orthorhombic Y₃AlO₆ (space group #36) was studied in hybrid DFT (HSE06), where its lattice thermal conductivity in its best direction at 300 K by the Boltzmann equation in HSE06 equals 5.88 W/(m K).
Within hybrid DFT (HSE06), orthorhombic Ba₂Sc₂O₅ (space group #46) (temperature: 300) is found to have a lattice thermal conductivity in its best direction at 300 K by the Boltzmann equation in HSE06 of 3.44 W/(m K), a mean lattice thermal conductivity with one isotope of each element at 300 K by the Boltzmann equation in HSE06 of 2.92 W/(m K), a share of the heat-carrying phonons' scattering that is by four-phonon collisions at 300 K by the Boltzmann equation in HSE06 of 10.8 %, a free path beyond which half of the heat is carried at 300 K by the Boltzmann equation in HSE06 of 45.7 nm, a lattice thermal conductivity along a at 300 K by the Boltzmann equation in HSE06 of 2.51 W/(m K) and a lattice thermal conductivity along b at 300 K by the Boltzmann equation in HSE06 of 2.81 W/(m K).